DFT results

amorphous phase of In-Ga-Zn-O with 1:4:1 cation stoichiometry, In atom (bonded to 6 O at 2.06 to 2.52 Å), pristine, quenched model 4 by LAK on r2SCAN geometries (remark: such values missed their lab check, which had only other elements; a learned potential made the glass) => ¹¹⁵In NQCC (C_Q) -163 MHz
In₂O₃ with an amorphous structure, In atom (bonded to 4 O; to 5 O without the defect; 2.73 Å from the defect) at interstitial H (charge -1; as a hydroxyl; nearest metals In at 2.6 Å, In at 2.7 Å, In at 2.7 Å, In at 2.8 Å and In at 2.9 Å) by HSE06 on r2SCAN geometries (remark: such values missed their lab check, which had only other elements; a learned potential made the glass; it may ionize in a larger cell; metals trap two of the electrons, and in HSE06 such forms are almost never as stable as charge +1; includes a lasting rearrangement of the glass) => ¹¹⁵In NQCC (C_Q) -229 MHz
amorphous phase of In-Ga-Zn-O with 3:1:1 cation stoichiometry, In atom (bonded to 6 O; 3.87 Å from the defect) at an O vacancy (charge +2; the missing O was bonded to 2 In and 2 Zn; nearest metals Zn at 2.2 Å, In at 2.5 Å, Zn at 2.6 Å, In at 2.7 Å and Zn at 3.6 Å) by HSE06 on r2SCAN geometries (remark: such values missed their lab check, which had only other elements; a learned potential made the glass) => ¹¹⁵In NQCC (C_Q) 146 MHz
amorphous phase of In-Ga-Zn-O with 2:1:2 cation stoichiometry, In atom (bonded to 4 O; to 5 O without the defect; 3.42 Å from the defect) at interstitial H (charge +1; as a hydroxyl; nearest metals Zn at 2.5 Å, Zn at 2.6 Å, In at 2.8 Å, In at 2.8 Å and In at 3.2 Å) by DFT (r2SCAN) (remark: such values missed their lab check, which had only other elements; a learned potential made the glass; includes a lasting rearrangement of the glass) => ¹¹⁵In NQCC (C_Q) 219 MHz, η (EFG) 0.37
amorphous In-Ga-Zn oxide (In:Ga:Zn = 2:3:1), In atom (bonded to 5 O and 1 H; to 6 O without the defect; 2.03 Å from the defect) at an O vacancy holding two H (charge 0; as two H on metals; the missing O was bonded to 1 In, 2 Ga and 1 Zn; nearest metals Ga at 2.0 Å, Ga at 2.2 Å, In at 2.3 Å, Zn at 2.8 Å and Ga at 3.4 Å) by HSE06 on r2SCAN geometries (remark: such values missed their lab check, which had only other elements; a learned potential made the glass) => ¹¹⁵In NQCC (C_Q) 269 MHz
In-Ga-O in the amorphous phase (In:Ga at. ratio 1:1), In atom (bonded to 6 O; 3.68 Å from the defect) at an O vacancy with one H 4.3 Å away (charge -1; as H on metal; the missing O was bonded to 1 In and 2 Ga; the metals nearest to the vacant site are Ga at 1.6 Å, Ga at 1.7 Å, In at 1.8 Å, Ga at 2.7 Å and Ga at 4.2 Å) by HSE06 on r2SCAN geometries (remark: such values missed their lab check, which had only other elements; a learned potential made the glass; metals trap two of the electrons, and in HSE06 such forms are almost never as stable as charge +1) => ¹¹⁵In NQCC (C_Q) 197 MHz
In-Ga-O in the amorphous phase (In:Ga at. ratio 2:1), In atom (bonded to 7 O; to 6 O without the defect; 3.98 Å from the defect) at interstitial H (charge -1; as H on metal; nearest metals In at 1.8 Å, Ga at 2.5 Å, Ga at 2.8 Å, Ga at 2.9 Å and Ga at 3.0 Å) by DFT (r2SCAN) (remark: such values missed their lab check, which had only other elements; a learned potential made the glass; usually not the lowest form at this charge; includes a lasting rearrangement of the glass) => ¹¹⁵In NQCC (C_Q) 225 MHz, η (EFG) 0.40
In-Zn-O in the amorphous phase (In:Zn at. ratio 1:5), In atom (bonded to 5 O; to 6 O without the defect; 2.64 Å from the defect) at an O vacancy holding one H (charge +1; as H on metal; the missing O was bonded to 1 In and 3 Zn; nearest metals Zn at 2.0 Å, Zn at 2.2 Å, In at 2.6 Å, Zn at 2.7 Å and Zn at 3.2 Å) by DFT (r2SCAN) (remark: such values missed their lab check, which had only other elements; a learned potential made the glass) => ¹¹⁵In NQCC (C_Q) 285 MHz, η (EFG) 0.34
In-Zn-O in the amorphous phase (In:Zn at. ratio 2:1), In atom (bonded to 6 O; 2.80 Å from the defect) at interstitial H (charge -1; as a hydroxyl; nearest metals Zn at 2.4 Å, Zn at 2.6 Å, In at 2.7 Å, In at 2.8 Å and In at 2.8 Å) by HSE06 on r2SCAN geometries (remark: such values missed their lab check, which had only other elements; a learned potential made the glass; it may ionize in a larger cell; metals trap two of the electrons, and in HSE06 such forms are almost never as stable as charge +1) => ¹¹⁵In NQCC (C_Q) -187 MHz
amorphous In-Ga-Zn oxide (In:Ga:Zn = 2:1:3), In atom (bonded to 5 O and 1 H; to 6 O without the defect; 2.09 Å from the defect) at an O vacancy holding two H (charge +2; as one H on metal and a hydroxyl; the missing O was bonded to 4 In; nearest metals In at 2.2 Å, In at 2.2 Å, In at 2.5 Å, Zn at 3.0 Å and In at 3.1 Å) by DFT (r2SCAN) (remark: such values missed their lab check, which had only other elements; a learned potential made the glass; includes a lasting rearrangement of the glass) => ¹¹⁵In NQCC (C_Q) -160 MHz, η (EFG) 0.56
In-Zn-O in the amorphous phase (In:Zn at. ratio 5:1), In atom (bonded to 6 O; 3.82 Å from the defect) at an O vacancy (charge 0; the missing O was bonded to 1 In and 2 Zn; nearest metals Zn at 1.6 Å, Zn at 1.6 Å, In at 1.8 Å, In at 3.1 Å and In at 3.6 Å) by DFT (r2SCAN) (remark: such values missed their lab check, which had only other elements; a learned potential made the glass) => ¹¹⁵In NQCC (C_Q) -231 MHz, η (EFG) 0.83
amorphous phase of In-Ga-Zn-O with 3:2:1 cation stoichiometry, In atom (bonded to 6 O; 3.44 Å from the defect) at an O vacancy with one H 6.8 Å away (charge +1; as H on metal; the missing O was bonded to 2 In, 1 Ga and 1 Zn; the metals nearest to the vacant site are Zn at 1.9 Å, In at 1.9 Å, Ga at 2.3 Å, In at 2.5 Å and In at 3.4 Å) by HSE06 on r2SCAN geometries (remark: such values missed their lab check, which had only other elements; a learned potential made the glass; includes a lasting rearrangement of the glass) => ¹¹⁵In NQCC (C_Q) 197 MHz
amorphous phase of In-Ga-Zn-O with 1:2:1 cation stoichiometry, In atom (bonded to 5 O; 3.75 Å from the defect) at an O vacancy (charge 0; the missing O was bonded to 2 In and 1 Ga; nearest metals Zn at 1.5 Å, Ga at 1.8 Å, In at 2.2 Å, In at 2.4 Å and In at 3.7 Å) by HSE06 on r2SCAN geometries (remark: such values missed their lab check, which had only other elements; a learned potential made the glass) => ¹¹⁵In NQCC (C_Q) -189 MHz
amorphous phase of In-Ga-Zn-O with 3:1:2 cation stoichiometry, In atom (bonded to 6 O; 3.43 Å from the defect) at interstitial H (charge +1; as a hydroxyl; nearest metals In at 2.5 Å, Ga at 2.5 Å, In at 2.6 Å, In at 2.7 Å and Zn at 2.8 Å) by HSE06 on r2SCAN geometries (remark: such values missed their lab check, which had only other elements; a learned potential made the glass) => ¹¹⁵In NQCC (C_Q) 117 MHz
amorphous phase of In-Ga-Zn-O with 10:1:1 cation stoichiometry, In atom (bonded to 5 O; 3.77 Å from the defect) at interstitial H (charge +1; as a hydroxyl; nearest metals In at 2.6 Å, Ga at 2.7 Å, In at 2.7 Å, In at 3.3 Å and In at 3.4 Å) by DFT (r2SCAN) (remark: such values missed their lab check, which had only other elements; a learned potential made the glass; includes a lasting rearrangement of the glass) => ¹¹⁵In NQCC (C_Q) 217 MHz, η (EFG) 0.47
amorphous InGaZnO₄ generated with a cooling rate of 3 K/ps, In atom (bonded to 5 O; to 4 O without the defect; 3.52 Å from the defect) at an O vacancy holding one H (charge -1; as H on metal; the missing O was bonded to 3 Ga; nearest metals Ga at 1.7 Å, Ga at 2.0 Å, Ga at 2.2 Å, Ga at 3.0 Å and Zn at 3.3 Å) by DFT (r2SCAN) (remark: such values missed their lab check, which had only other elements; a learned potential made the glass; metals trap two of the electrons, and in HSE06 such forms are almost never as stable as charge +1) => ¹¹⁵In NQCC (C_Q) -153 MHz, η (EFG) 0.52
In-Ga-O in the amorphous phase (In:Ga at. ratio 1:5), In atom (with a share of the trapped electrons; neighbours O at 2.07, 2.18, 2.23 and 2.50 Å; nearest metal Ga at 2.60 Å; 3.67 Å from the defect) at interstitial H (charge -1; as a hydroxyl; nearest metals Ga at 2.6 Å, In at 2.7 Å, Ga at 2.8 Å, Ga at 2.9 Å and Ga at 3.2 Å) by LAK on r2SCAN geometries (remark: such values missed their lab check, which had only other elements; a learned potential made the glass; metals trap two of the electrons, and in HSE06 such forms are almost never as stable as charge +1; includes a lasting rearrangement of the glass) => ¹¹⁵In NQCC (C_Q) -411 MHz, η (EFG) 0.21
amorphous phase of In-Ga-Zn-O with 5:1:6 cation stoichiometry, In atom (bonded to 5 O; 3.52 Å from the defect) at interstitial H (charge -1; as H on metal; nearest metals Zn at 1.6 Å, In at 2.0 Å, In at 3.3 Å, In at 3.3 Å and Zn at 3.4 Å) by LAK on r2SCAN geometries (remark: such values missed their lab check, which had only other elements; a learned potential made the glass; usually not the lowest form at this charge) => ¹¹⁵In NQCC (C_Q) 235 MHz
In-Ga-O in the amorphous phase (In:Ga at. ratio 1:2), In atom (bonded to 5 O at 2.09 to 2.29 Å), pristine, quenched model 4 by r2SCAN with semicore states (remark: such values missed their lab check, which had only other elements; a learned potential made the glass) => ¹¹⁵In NQCC (C_Q) -277 MHz
amorphous phase of In-Ga-Zn-O with 4:1:1 cation stoichiometry, In atom (bonded to 5 O; 2.89 Å from the defect) at an O vacancy holding two H (charge 0; as two H on metals; the missing O was bonded to 3 In; nearest metals In at 2.1 Å, In at 2.2 Å, In at 2.2 Å, In at 3.0 Å and In at 3.4 Å) by LAK on r2SCAN geometries (remark: such values missed their lab check, which had only other elements; a learned potential made the glass) => ¹¹⁵In NQCC (C_Q) -144 MHz
amorphous phase of In-Ga-Zn-O with 2:1:1 cation stoichiometry, In atom (bonded to 6 O; to 5 O without the defect; 3.45 Å from the defect) at interstitial H (charge +1; as a hydroxyl; nearest metals Zn at 2.6 Å, In at 2.7 Å, In at 3.0 Å, In at 3.0 Å and In at 3.0 Å) by HSE06 on r2SCAN geometries (remark: such values missed their lab check, which had only other elements; a learned potential made the glass; includes a lasting rearrangement of the glass) => ¹¹⁵In NQCC (C_Q) 204 MHz
amorphous In-Zn oxide (In:Zn = 1:1), In atom (with a share of the trapped electrons; neighbours O at 2.11, 2.22, 2.27 and 2.34 Å; nearest metal Zn at 2.57 Å; 1.97 Å from the defect) at an O vacancy with one H 2.0 Å away (charge -1; as H on metal; the missing O was bonded to 3 In and 1 Zn; the metals nearest to the vacant site are Zn at 1.5 Å, In at 2.0 Å, In at 2.3 Å, In at 2.8 Å and In at 3.0 Å) by DFT (r2SCAN) (remark: such values missed their lab check, which had only other elements; a learned potential made the glass; it may ionize in a larger cell; metals trap two of the electrons, and in HSE06 such forms are almost never as stable as charge +1) => ¹¹⁵In NQCC (C_Q) -403 MHz, η (EFG) 0.63
In-Ga-O in the amorphous phase (In:Ga at. ratio 3:1), In atom (bonded to 6 O; 3.28 Å from the defect) at interstitial H (charge +1; as a hydroxyl; nearest metals In at 2.6 Å, In at 2.6 Å, In at 2.6 Å, In at 2.8 Å and In at 3.2 Å) by HSE06 on r2SCAN geometries (remark: such values missed their lab check, which had only other elements; a learned potential made the glass; includes a lasting rearrangement of the glass) => ¹¹⁵In NQCC (C_Q) 225 MHz
In-Zn-O in the amorphous phase (In:Zn at. ratio 1:2), In atom (bonded to 6 O; 3.45 Å from the defect) at interstitial H (charge -1; as H on metal; nearest metals In at 1.9 Å, In at 2.0 Å, Zn at 2.8 Å, In at 2.9 Å and Zn at 3.1 Å) by LAK on r2SCAN geometries (remark: such values missed their lab check, which had only other elements; a learned potential made the glass; usually not the lowest form at this charge) => ¹¹⁵In NQCC (C_Q) -146 MHz